Calculated properties

Calculations on V_O with added F near the a-Al₂O₃/a-InGaZn₄O₇ interface (0.2 angstroms inside the Al₂O₃ (amorphous) from interface 1) with HSE06 hybrid DFT (remark: one site in one model; a nearby site is lower; a lower state of another sort isn't counted; a lower structure may be missing; not checked against measurements) yield a binding energy (positive if bound) relative to interstitial F 7.0 Å into the amorphous InGaZn₄O₇, Fermi level at the VBM of amorphous InGaZn₄O₇ of 1.44 eV.